DFT results

compound & symmetry & functional & formation energy [eV/atom] \\
\hline
CsCdTlF4 & #107 & DFT-PBEsol & -2.19 \\